Simulation summary

| formula | space group | case | method | remark | result | measured |
|---|---|---|---|---|---|---|
| tetragonal Fe2 Pd1 Ti3 (110) | P4/mmm | 4.1 Å film | MACE-MPA-0 (machine-learned potential) | - | surface energy 2.0 J/m2 | - |
| Pt6Cu5 | P1 | Zn substituting for Cu (site 4 of 5), 1 in 15 | r²SCAN+rVV10 | - | density of states within about 0.4 eV of the Fermi level 0.660 states/eV per atom | - |
| monoclinic Al1 Ge1 Sc1 (100) | C2/m | 16.4 Å film | r²SCAN | - | density of states within about 0.2 eV of the Fermi level 0.458 states/eV per atom | - |
| tetragonal Al4 As1 Bi1 P2 | I-4 | - | WC | - | energy of formation -0.3 eV/atom | - |
| tetragonal Mo2 Ni1 (101) | I4/mcm | 3.7 Å film | LDA | doubtful: it includes the strain energy of another functional's geometry | surface energy 3.0 J/m2 | - |
| BaSrZnAs2 | Cmc21 | neutral Sr-on-Ba antisite, 30-atom cell, from the pure elements | PET-OMat-S (machine-learned potential) | - | defect formation energy 0.1 eV | - |
| Hf1 Pb1 Pt1 | - | film, in (110) orientation,, about 11 Å thick, with Ge for the outermost Pb | HSE12 | - | work function 4.0 eV | - |
| corundum-type In2O3 (11-20) | R-3c | 5.5 Å film | r²SCAN+rVV10 | - | ionization energy 6.8 eV | In2O3 (Ia-3): ionisation energy = 8.15 eV |
| AlBAs2 | P1 | neutral H interstitial, 24-atom cell, from the pure elements | LDA | doubtful: it includes the strain energy of another functional's geometry | defect formation energy 1.0 eV | - |
| tetragonal Cl2 Cs1 | I4/mmm | - | r²SCAN+D4 | - | calculated widest gap near the Fermi level 2.637 eV; calculated gap between filled and empty levels 2.637 eV | - |
| monoclinic Nb2 Te3 (110) | P21/m | 9.5 Å film | MS0 | - | ionization energy 3.8 eV | - |
| cubic Ni7 Ti1 | Fm-3m | substitutional vanadium on the Ti site, 1 in 4 | GGA-PBEsol | - | substitution energy 0.8 eV | - |